Simulation summary

formula & symmetry & theory & mean interband ε2 from 800 to 2500 nm \\
\hline
Rh$_{5}$Ir$_{4}$Pt & P4/mmm & r2SCAN meta-GGA & 72 \\
Hf2MnAg & P4/mmm & r2SCAN meta-GGA & 27 \\
Pr$_{3}$Os & Pnma & r2SCAN meta-GGA & 46 \\
Sr$_{6}$MgZn$_{5}$ & Cmmm & r2SCAN meta-GGA & 27 \\
La$_{2}$YGaN & P4/mmm & r2SCAN meta-GGA & 22 \\
Ni3Sn2Se2 & R-3m & r2SCAN meta-GGA & 27 \\
Hf$_{2}$Ni$_{2}$Sb & P4/mbm & r2SCAN meta-GGA & 40 \\
SrY2Ir9 & R-3m & r2SCAN meta-GGA & 56 \\